Computed values

bare Mo(110), In atom (bonded to 3 C, and to 3 Mo of the surface) of intact adsorbed InMe3, coverage 0.89 per nm² by r2SCAN ΔSCF on r2SCAN+rVV10 geometries (remark: its lab check passed, but had no case like this; partly dissociated, with a bond stretched by over 18%; its calibration, in a metal, may not carry over; at best metastable, as a reacted form is lower) → In 3d5/2 binding energy (referenced to the Fermi level, calibrated to one measured line) 443.51 eV
bare RuAl(110), In atom (bonded to 3 C, and to Al and 2 Ru of the surface) of intact adsorbed InMe3, coverage 1.00 per nm² by PBEsol ΔSCF on r2SCAN+rVV10 geometries (remark: its lab check passed, but had no case like this; its calibration, in a metal, may not carry over; at best metastable, as a reacted form is lower) → In 3d5/2 binding energy (referenced to the Fermi level, calibrated to one measured line) 443.65 eV